Simulation summary

formula & symmetry & case & functional & remark & result \\
\hline
Ba$_{2}$ScO$_{3}$F & I4mm & missing Sc atom & DFT-HSE06 & - & transition level above valence band (+3/+1) 0.63 eV \\
Cu$_{2}$TiSe$_{3}$ & C2/m & Cu-on-Ti antisite defect & DD-RSH-CAM & further charges may be stable & transition level above valence band (-1/-2) 0.31 eV; transition level below conduction band (-1/-2) 0.63 eV \\
Ag$_{2}$SnTeS$_{2}$ & Imm2 & F dopant on a Te site & DFT-HSE06 & - & transition level above valence band (+1/0) 0.45 eV; transition level below conduction band (+1/0) 0.49 eV; transition level above valence band (0/-1) 0.61 eV; transition level below conduction band (0/-1) 0.33 eV \\
zinc-blende InP & F-43m & interstitial Cl & DFT-HSE06 & - & transition level above valence band (+1/-1) 1.14 eV; transition level below conduction band (+1/-1) 0.28 eV \\